DFT results

Within r2SCAN, LaRu<sub>3</sub>Si<sub>7</sub> (R-3c) is found to have an interband ε2 (3 eV) of 18 and an interband ε2 (5 eV) of 18.